Simulation summary

1. ZrTi$_{4}$Ru (C2/m, No. 12): r2SCAN density of states at the Fermi energy 0.89 per eV per atom
2. Sr$_{2}$Ca$_{2}$Mn$_{3}$FeO$_{12}$ (Pm, No. 6): r2SCAN+U density of states at the Fermi energy 0.058 per eV per atom
3. Hf2Ge (P-62m): r2SCAN density of states at the Fermi energy 0.34 per eV per atom
4. BaCa$_{2}$MgRh (P4/mmm, No. 123): r2SCAN density of states at the Fermi energy 0.74 per eV per atom
5. LaHfRh$_{2}$ (P4/mmm, No. 123): r2SCAN density of states at the Fermi energy 0.81 per eV per atom
6. AgZn$_{5}$Al$_{4}$ (C2/m, No. 12): r2SCAN density of states at the Fermi energy 0.29 per eV per atom
7. Nb$_{7}$Pt (R$\bar{3}$m, No. 166): r2SCAN density of states at the Fermi energy 0.58 per eV per atom
8. ErPt$_{2}$Si$_{2}$ (P4/nmm, No. 129): r2SCAN density of states at the Fermi energy 0.43 per eV per atom
9. Rh$_{2}$Pt (P$\bar{3}$m1, No. 164): r2SCAN density of states at the Fermi energy 1.50 per eV per atom
10. Ag$_{2}$Sb (C2/m, No. 12): r2SCAN density of states at the Fermi energy 0.33 per eV per atom
11. Ba$_{2}$Ag$_{3}$ZnSb$_{4}$ (P$\bar{4}$m2, No. 115): r2SCAN+rVV10 density of states at the Fermi energy 0.16 per eV per atom
12. Ca$_{3}$Pd$_{6}$Bi$_{5}$ (Immm, No. 71): r2SCAN density of states at the Fermi energy 0.41 per eV per atom
13. Y3SnSe2 (Immm): r2SCAN+rVV10 density of states at the Fermi energy 0.29 per eV per atom
14. Ni$_{3}$Se$_{4}$ (P$\bar{1}$, No. 2): r2SCAN density of states at the Fermi energy 0.37 per eV per atom
15. Rb$_{5}$Pu$_{3}$O$_{12}$ (P$\bar{6}$2m, No. 189): r2SCAN+U density of states at the Fermi energy 0.045 per eV per atom
16. Y$_{3}$Mg$_{3}$Ag$_{2}$Au (P$\bar{6}$2m, No. 189): r2SCAN density of states at the Fermi energy 0.82 per eV per atom
17. La$_{7}$Rh$_{4}$Pd (Cm, No. 8): r2SCAN density of states at the Fermi energy 0.70 per eV per atom
18. SrRhPdSnSb (P4/nmm, No. 129): r2SCAN density of states at the Fermi energy 0.44 per eV per atom
19. La$_{5}$MgIn$_{6}$ (Immm, No. 71): r2SCAN density of states at the Fermi energy 0.58 per eV per atom
20. Ti$_{2}$Ni$_{2}$Cu$_{2}$InGa (P$\bar{4}$m2, No. 115): r2SCAN density of states at the Fermi energy 0.46 per eV per atom
21. Na$_{2}$Ni$_{2}$NpTe$_{4}$ (C2/m, No. 12): r2SCAN+rVV10 density of states at the Fermi energy 0.45 per eV per atom
22. Ba3Nb2MoO9 (P-3m1): r2SCAN+U density of states at the Fermi energy 0.15 per eV per atom
23. Mg6NiSn (P42cm): r2SCAN density of states at the Fermi energy 0.25 per eV per atom
24. Ag$_{3}$Zn$_{2}$Ga (Cmcm, No. 63): r2SCAN density of states at the Fermi energy 0.25 per eV per atom
25. LaGa4 (I4/mmm): r2SCAN density of states at the Fermi energy 0.30 per eV per atom
26. Zr$_{3}$Ru (Immm, No. 71): r2SCAN density of states at the Fermi energy 0.95 per eV per atom
27. Ca$_{2}$Au$_{3}$Al$_{4}$Sn (P$\bar{4}$m2, No. 115): r2SCAN density of states at the Fermi energy 0.38 per eV per atom
28. Fe$_{3}$Al$_{4}$ (I4/mmm, No. 139): r2SCAN density of states at the Fermi energy 0.38 per eV per atom
29. Zr$_{3}$NiCuAuAl$_{3}$ (P$\bar{6}$, No. 174): r2SCAN density of states at the Fermi energy 0.39 per eV per atom
30. AgAu$_{5}$Si (P4/mmm, No. 123): r2SCAN density of states at the Fermi energy 0.29 per eV per atom
31. Mg$_{3}$IrPt$_{2}$ (Cmmm, No. 65): r2SCAN density of states at the Fermi energy 0.20 per eV per atom
32. Pd$_{5}$AuBi$_{4}$ (I4, No. 79): r2SCAN density of states at the Fermi energy 0.41 per eV per atom